DFT results

Compound & System & Functional & Remark & Peak cross-section of the O K-edge absorption (the only peak) [Mb] \\
\hline
a-InGaZnO4 at a low density of 5.53 g/cm³ & O atom (neighbours Ga at 1.81 Å (which has 4 O), Zn at 1.93 Å (4 O), Zn at 1.93 Å (4 O)), defect-free, quenched sample 8, 1 eV broadening, energy scale calibrated to ZnO's measured peak & r²SCAN with half a core hole & not checked against measurements; a learned potential made the glass & 1.52 \\